compound; symmetry; system; method; remark; result
baddeleyite-type hafnia; -; scandium–copper complex (Sc_{Hf}–Cuᵢ), defect charge of +2; DFT (r2SCAN); such values missed their lab check; "initial-state O 1s BE shift vs. the perfect crystal (avg. of 2 atoms, 1.6 Å from defect center) 1.60 eV; initial-state O 1s core-level binding energy shift relative to the pristine crystal for an atom 2.0 Å from the defect center 0.24 eV; initial-state O 1s core-level binding energy shift relative to the pristine crystal for an atom 2.4 Å from the defect center 0.20 eV; initial-state O 1s core-level binding energy shift relative to the pristine crystal for an atom 2.7 Å from the defect center 0.29 eV; O 1s binding energy shift from the defect-free crystal in the initial-state approximation, for one atom 2.8 Å from the defect centre (lower value of 2 site types at this distance) 1.75 eV; initial-state ΔEB(O 1s) w.r.t. perfect crystal (one atom at r = 2.8 Å from defect center, higher-valued of 2 site types at this r) 1.81 eV"
ordered Hf₀.₅Zr₀.₅O₂; Pc, No. 7; fluorine–strontium complex (F_{O}–Sr_{Hf}), ferroelectric orthorhombic phase with alternating (001) planes of Hf and Zr, q = -1, at the O site neighboring 2 Hf at 2.04–2.13 Å and 1 Zr at 2.17 Å; DFT (r2SCAN); such values missed their lab check; "initial-state O 1s core-level binding energy shift relative to the pristine crystal for an atom 3.1 Å from the defect center -0.13 eV; initial-state O 1s core-level binding energy shift relative to the pristine crystal for an atom 3.2 Å from the defect center -0.63 eV; initial-state O 1s core-level binding energy shift relative to the pristine crystal for an atom 3.3 Å from the defect center -0.10 eV; initial-state O 1s core-level binding energy shift relative to the pristine crystal for an atom 3.4 Å from the defect center -0.13 eV; O 1s binding energy shift from the defect-free crystal in the initial-state approximation, for one atom 3.5 Å from the defect centre (lower value of 2 site types at this distance) -0.51 eV; initial-state ΔEB(O 1s) w.r.t. perfect crystal (one atom at r = 3.5 Å from defect center, higher-valued of 2 site types at this r) -0.16 eV"
HfSiO4; I41/amd; Al on Si's site next to interstitial H, charge 0; DFT (r2SCAN); such values missed their lab check; "initial-state O 1s core-level binding energy shift relative to the pristine crystal for an atom 2.9 Å from the defect center 0.03 eV; initial-state Si 2p core-level binding energy shift relative to the pristine crystal for an atom 2.9 Å from the defect center 0.09 eV; initial-state O 1s core-level binding energy shift relative to the pristine crystal for an atom 3.3 Å from the defect center -0.04 eV; initial-state O 1s core-level binding energy shift relative to the pristine crystal for an atom 3.4 Å from the defect center 0.07 eV; initial-state O 1s core-level binding energy shift relative to the pristine crystal for an atom 4.9 Å from the defect center 0.23 eV"
monoclinic zirconium dioxide; P2₁/c, No. 14; calcium–nitrogen complex (Ca_{Zr}–N_{O}), net charge +3, at the O lattice position having 3 Zr atoms 2.05 to 2.16 Å away; DFT (r2SCAN); such values missed their lab check; "initial-state O 1s core-level binding energy shift relative to the pristine crystal for an atom 4.6 Å from the defect center 0.78 eV; initial-state O 1s core-level binding energy shift relative to the pristine crystal for an atom 5.5 Å from the defect center 0.88 eV"
alpha-aluminum oxide; R3̄c, No. 167; gallium–zinc complex (Ga_{Al}–Zn_{Al}), defect charge of -1; DFT (r2SCAN); such values missed their lab check; "O 1s binding energy shift from the defect-free crystal in the initial-state approximation, for one atom 3.0 Å from the defect centre (lower value of 2 site types at this distance) -0.92 eV; initial-state ΔEB(O 1s) w.r.t. perfect crystal (one atom at r = 3.0 Å from defect center, higher-valued of 2 site types at this r) -0.52 eV; O 1s binding energy shift from the defect-free crystal in the initial-state approximation, for one atom 3.2 Å from the defect centre (lower value of 2 site types at this distance) -0.66 eV; initial-state ΔEB(O 1s) w.r.t. perfect crystal (one atom at r = 3.2 Å from defect center, higher-valued of 2 site types at this r) -0.15 eV"